Simulation summary

r²SCAN+rVV10 run on a single Al adatom at an A step (with a square microfacet) of Al(111) finished: distance to the nearest Al atom (at the step's foot) = 2.70 Å, magnitude of its Hirshfeld spin moment (at the step's foot) = 0.00 μB